First-principles data

Formula & Space group & Case & Functional & Remark & Result \\
\hline
initially clean m-HfO$_{2}$($\bar{1}$11) carrying 0.8 added HBr per nm² & - & recoil ejection of Br from the surface, 5.594 eV Br recoil perpendicular to and away from the surface, outermost site, 3 Br–Hf surface bonds, cell area 1.31 nm², 0 K, one run & r2SCAN molecular dynamics & - & force pulling the Br atom back toward the surface at 14.8 fs 1.47 eV/Å; force pulling the Br atom back toward the surface at 29.8 fs 1.43 eV/Å; force pulling the Br atom back toward the surface at 44.8 fs 1.16 eV/Å; force pulling the Br atom back toward the surface at 62.8 fs 0.90 eV/Å; force pulling the Br atom back toward the surface at 80.8 fs 0.69 eV/Å \\
cubic CdTe & - & Nb substitutional on Cd (Nb$_\text{Cd}$), net spin moment: 1 μB for charge +2, 2 μB for charge +1 & DFT-r2SCAN & one charge would lose its carrier to a band; such energies were too low in their lab check & vertical transition energy for radiative electron capture, initial charge state +2 0.95 eV; optical ionization energy (vertical) for hole detrapping from charge +2 0.22 eV \\
cubic AlGa$_{7}$As$_{8}$ & F$\bar{4}$3m, cubic & Ba substitutional on Ga (Ba$_\text{Ga}$), ordered-alloy host, Wyckoff position 24g, coordinated by 4 As atoms (mean bond length 2.46 Å) & r2SCAN with HSE06 band edges & this method missed its lab check on levels & zero-phonon energy for electron capture at a centre of charge 0 0.75 eV; lattice relaxation energy for electron capture by the 0 charge state 0.31 eV; mean phonon energy ħω for electron capture at q = 0 16 meV; lower bound on the HR factor for electron capture at charge 0 19.1; classical energy barrier to non-radiative electron capture by the defect in charge state 0 0.16 eV; photoluminescence linewidth at 300 K for recombination of a conduction-band electron with the defect in charge state 0 0.30 eV \\
H interstitial (H_i) near the interface, o-HfO$_{2}$(100) on a-SiO$_{2}$ & - & 2.8 Å into the amorphous SiO2 from interface 2, bonded to 1 O at charge +1, bonded to 1 Hf + 1 Si at charge -1, Fermi level at the VBM of orthorhombic HfO2, against H2 molecules & DFT-HSE06 & one site in one model; not checked against measurements & ΔH$_{f}$ (q = 0) 2.27 eV \\
the gas-phase protolysis TiCpCl3 + HCl → TiCl4 + CpH & - & - & CCSD(T)//ωB97X-D3(BJ) & the same calculation in ωB97M-V missed its lab check on transition metals' reaction enthalpies & ΔH$_{r}$(T = 298 K) 38.9 kJ mol⁻¹ \\
(0001) surface of β-Si$_{3}$N$_{4}$ bearing 6.0 OH and 6.0 NH per square nanometer & - & band of the bend of NH bonded to two Si (mixed with the antisymmetric Si-N stretch of NH bonded to two Si; one mode per cell) at the reacting site after the step O-H* + Hf(NMe2)4 → O-Hf(NMe2)3* + HNMe2, cell area 1.5 nm² & r2SCAN+rVV10 & not checked against measurements; the product may have lower forms & infrared intensity I$_{⊥}$ (per cell, field perpendicular to the surface plane) 3.0 km/mol \\
zincblende GaAs & F$\bar{4}$3m, cubic & Ga–Ga defect pair (Ga$_\text{As}$–Ga$_\text{As}$), charge +1, spin 1/2, about Cs symmetry, nucleus: As with 4 Ga at 2.44 to 2.47 Å, 4.18 Å from the atom with the most spin, mean of 2 alike & DFT-HSE06 & the ground state is unsure & quadrupole coupling constant e²qQ/h of ⁷⁵As 18.2 MHz; asymmetry parameter η 0.16; spin-up minus spin-down electron count in the atom's Voronoi cell 0.049 electrons; s contribution to the site's PAW-sphere spin magnetisation 0.001 electrons; site-projected net spin of p character (PAW sphere) 0.027 electrons; atomic d spin population ρ$_{d}$ (PAW sphere) 0.001 electrons \\
amorphous sp²-bonded BN & - & reaction B-N + H2S → B-SH + H-N of one molecule with one B-N bond, at one 1.48 Å bond picked for a low transition state and for a low product, with the attacked B bonded to 3 N, and the leaving N to 3 B at angles of 102° and 143° to the bond, at the transition state & r2SCAN+rVV10 & the glass is a bond-switching model; the highest of 2 saddles & imaginary frequency (rest of the glass fixed) 43 cm-1; distance between the attacked B and the leaving N 1.94 Å; distance between the attacked B and the S of the molecule 2.03 Å; distance between the S of the molecule and the transferred H 1.37 Å; d(N_leaving–H_transferred) 2.89 Å \\